Computed values

At the r2SCAN meta-GGA level, SrTiO₃ in the cubic Pm-3m structure with 3.7% of the Ti atoms replaced by Nb (6.2×10²⁰ cm⁻³) (periodic dopants in charge state q = 0, undoped lattice parameters from r2SCAN) (remark: the same calculation in HSE06 missed its lab check; forms that distort the whole host were lower) shows a spin-orbit correction to the optical effective mass m*_opt in a rigid-band model of the pristine host at equal electron density of 2 %. At the r2SCAN meta-GGA level, GaSb (F-43m) with a substitutional germanium concentration of 1.1×10²¹ cm⁻³ (6.25% of the gallium sublattice) (neutral dopants in a periodic supercell, undoped r2SCAN+rVV10 lattice parameters) (remark: the same calculation in HSE06 missed its lab check) shows a spin-orbit correction to the optical effective mass m*_opt in a rigid-band model of the pristine host at equal electron density of 2 %. According to r2SCAN meta-GGA, c-BN:Be (F-43m) with Be_B on 1.56% of B sites, 1.3×10²¹ cm⁻³ (periodic dopants in charge state q = 0, undoped lattice parameters from r2SCAN) (remark: the same calculation in HSE06 missed its lab check) has a relative change in the optical effective mass due to spin-orbit coupling for the undoped host at the same hole density in the rigid-band approximation of 1 %. According to r2SCAN meta-GGA, SrTiO₃ in the cubic Pm-3m structure with 3.7% of the Ti atoms replaced by Ta (6.2×10²⁰ cm⁻³) (periodic dopants in charge state q = 0, undoped lattice parameters from r2SCAN) (remark: the same calculation in HSE06 missed its lab check; forms that distort the whole host were lower) has a spin-orbit correction to the optical effective mass m*_opt in a rigid-band model of the pristine host at equal electron density of 2 %. At the r2SCAN meta-GGA level, AlSb (F-43m) with a substitutional zinc concentration of 1.1×10²¹ cm⁻³ (6.25% of the aluminum sublattice) (neutral dopants in a periodic supercell, undoped r2SCAN+rVV10 lattice parameters) (remark: the same calculation in HSE06 missed its lab check) shows a relative change in the optical effective mass due to spin-orbit coupling for the undoped host at the same hole density in the rigid-band approximation of 28 %. At the r2SCAN meta-GGA level, MgZnO₂ (Pmc21) with 6.25% of the Zn sites occupied by Sb (1.3×10²¹ cm⁻³) (ordered alloy, periodic array of neutral dopants, at the undoped r2SCAN lattice, site symmetry m) (remark: the same calculation in HSE06 missed its lab check; another form is close in energy, and other methods may prefer it) shows a spin-orbit correction to the optical effective mass m*_opt in a rigid-band model of the pristine host at equal electron density of 0.0 %. At the r2SCAN meta-GGA level, In-substituted Zn₂SnO₄ (P₄₁₂₂) (3.12% Zn-site substitution, [In] = 7.7×10²⁰ cm⁻³) (ordered neutral dopants, site coordinated by 6 O, undoped-host r2SCAN lattice, point symmetry 2) (remark: the same calculation in HSE06 missed its lab check; another form is close in energy, and other methods may prefer it) shows a spin-orbit correction to the optical effective mass m*_opt in a rigid-band model of the pristine host at equal electron density of 0.0 %. According to r2SCAN meta-GGA, crystalline InAlP₂ (P-4m2) with 3.4×10²⁰ cm⁻³ of Si impurities at 3.12% In-site occupancy (ordered alloy, neutral dopants in a periodic supercell, undoped r2SCAN lattice parameters) (remark: the same calculation in HSE06 missed its lab check) has a spin-orbit correction to the optical effective mass m*_opt in a rigid-band model of the pristine host at equal electron density of 2 %.